Simulation summary

Ti₂PdCu₂Zn₂ (space group R3̄m), (101̄1) face, 3.6-Å-thick slab / r²SCAN (remark: doubtful) / work function: 3.68 eV